First-principles data

Within r2SCAN meta-GGA, Li4BaCa2Si2N6 in C2/m is found to have a shear modulus of 65 GPa and a Young's modulus of 159 GPa.